First-principles data

Hf(NEt2)4 adsorbed on hydroxylated α-Al2O3(0001), with 15.3 bridging OH per nm², 0.73 intact molecules per nm²; HSE06-D3//r2SCAN+rVV10 (remark: not checked against measurements); adsorption energy (negative if bound) -1.41 eV
SiMe3(NEt2) adsorbed on amorphous SiO2 with 4.1 Si-CH3 per nm², 0.69 intact molecules per nm²; rev-vdW-DF2//r2SCAN+rVV10 (remark: not checked against measurements; one small patch, and a learned potential made the glass); adsorption energy (negative if bound) -0.55 eV
HCN on Si-terminated tetragonal MoSi2(112); rev-vdW-DF2 (remark: this method missed its lab check; the surface itself rearranges); adsorption energy (negative if bound) -1.66 eV; formation energy (against CH4(g), NH3(g) and H2(g)) 1.55 eV
AlH3(N(CH3)3) adsorbed on Mo(110) precovered with 5.3 Br per nm², surface cell area 1.12 nm²; r2SCAN+rVV10//rev-vdW-DF2 (remark: the same calculation in rev-vdW-DF2 missed its lab check on clean surfaces; the layer rearranges into a higher form than its reference, and a lower one may exist; it may split as it lands); adsorption energy (negative if bound) -3.27 eV
SiH2I2 adsorbed on Co/Si-terminated CoSi(100); rev-vdW-DF2 (remark: this method missed its lab check; an adsorbate has partly split; some starts fell apart, so it may be short-lived); adsorption energy (negative if bound) -2.50 eV; formation energy (against HI(g), SiH4(g) and H2(g)) -3.83 eV
EtNH2 adsorbed on bare C54-TiSi2(001), coverage 0.64 per nm², intact; rev-vdW-DF2 (remark: not checked against measurements; the thin slab distorts; the surface is metastable, as it has a lower form); adsorption energy (negative if bound) -1.47 eV
AlCl3 on a Si(100)-(2×1) slab whose dimer atoms each carry one Cl, 0.85 intact molecules per nm²; RPA+rSE@PBEsol//r2SCAN+rVV10 (remark: not checked against measurements; counts from the monomer, though the vapour can be largely dimers); adsorption energy (negative if bound) -0.48 eV
cyclohexene adsorbed on bare Cu(111), coverage 1.14 per nm², intact; r2SCAN+rVV10 (remark: this method missed its lab check); adsorption energy (negative if bound) -0.80 eV
adsorbed H2O on bare Ta(110), 0.81 intact molecules per nm²; vdW-DF2 (remark: the same calculation in r2SCAN+rVV10 missed its lab check; at best metastable, as a reacted form is lower in r2SCAN+rVV10); adsorption energy (negative if bound) -0.47 eV
HfCl4/r-GeO2(110) (clean), 0.93 intact molecules per nm²; ωB97M-V//r2SCAN+rVV10 (remark: not checked against measurements; depends on the slab's thickness); adsorption energy (negative if bound) -2.50 eV
WCl5 adsorbate on β-phase Si3N4(0001) with 6.0 F and 6.0 NH per nm², 0.67 intact molecules per nm²; ωB97M-V//r2SCAN+rVV10 (remark: not checked against measurements); adsorption energy (negative if bound) -0.72 eV
MeCHO adsorbed on TiN(111), with a full layer of NH in the places of the next N, 1.08 intact molecules per nm²; vdW-DF2 (remark: not checked against measurements; an idealized termination); adsorption energy (negative if bound) -0.30 eV
phenol adsorbed on bare Co(0001), 1.19 intact molecules per nm²; rev-vdW-DF2 (remark: the same calculation in r2SCAN+rVV10 missed its lab check); adsorption energy (negative if bound) -1.56 eV
Ta(NMe2)5 adsorbed on hydroxylated monoclinic HfO2(-111), with 2.3 terminal OH, 2.3 bridging OH and 2.3 H2O per nm², 0.76 intact molecules per nm²; HSE06-D3//r2SCAN+rVV10 (remark: not checked against measurements); adsorption energy (negative if bound) -1.14 eV
adsorbed HCHO on Si-terminated Mo5Si3(110); rev-vdW-DF2 (remark: this method missed its lab check); adsorption energy (negative if bound) -1.92 eV; formation energy (against CH4(g), H2O(g) and H2(g)) 0.42 eV
AlMe2(OiPr) adsorbed on bare rutile SnO2(110), 0.78 intact molecules per nm²; HSE06-D3//r2SCAN+rVV10 (remark: not checked against measurements; the gap nearly closes, so it's sensitive to the cell and method; depends on the slab's thickness; counts from the monomer, though the vapour can be largely dimers; at best metastable, as a reacted form is lower in r2SCAN+rVV10); adsorption energy (negative if bound) -3.60 eV
EtCOOH adsorbed on hydroxylated monoclinic ZrO2(-111), with 4.5 bridging OH per nm², 0.75 intact molecules per nm²; ωB97M-V//r2SCAN+rVV10 (remark: not checked against measurements; at best metastable, as a reacted form is lower in r2SCAN+rVV10; a bond of the surface opens); adsorption energy (negative if bound) -1.50 eV
AlCl3 on defective single-layer MoS2 (unsupported), with 1 in 16 S sites of the top S layer vacant, 0.72 intact molecules per nm²; HSE06-D3//r2SCAN+rVV10 (remark: not checked against measurements; counts from the monomer, though the vapour can be largely dimers); adsorption energy (negative if bound) -1.19 eV
CH2NH on Hf/N-terminated HfN(100); rev-vdW-DF2 (remark: this method missed its lab check); adsorption energy (negative if bound) -1.98 eV; formation energy (against CH4(g), NH3(g) and H2(g)) 0.43 eV
pyrrole adsorbed on bare cubic TaN(100), distorted, 0.65 intact molecules per nm²; vdW-DF2 (remark: the same calculation in r2SCAN+rVV10 missed its lab check; the thin slab distorts; the surface is metastable, as it has a lower form); adsorption energy (negative if bound) -1.22 eV
HNMe2 adsorbed on bare anatase TiO2(101), 0.86 intact molecules per nm²; HSE06-D3//r2SCAN+rVV10; adsorption energy (negative if bound) -1.51 eV
NH3 adsorbed on Ir(111) precovered with 1.9 acac per nm², 1.61 nm² cell, acac: acetylacetonate; rev-vdW-DF2 (remark: this method missed its lab check on clean surfaces); adsorption energy (negative if bound) -1.40 eV
H2S adsorbed on GaN(0001) with 3/4 ML Cl (three Cl per four top Ga atoms), 0.95 intact molecules per nm²; rev-vdW-DF2//r2SCAN+rVV10 (remark: not checked against measurements; the slab has an unscreened polarization field; a bond of the surface opens); adsorption energy (negative if bound) -0.28 eV
Zr(NEtMe)4 adsorbed on bare Cu2O(111), coverage 0.81 per nm², intact; HSE06-D3//r2SCAN+rVV10 (remark: not checked against measurements; the surface is metastable, as it has a lower form); adsorption energy (negative if bound) -3.76 eV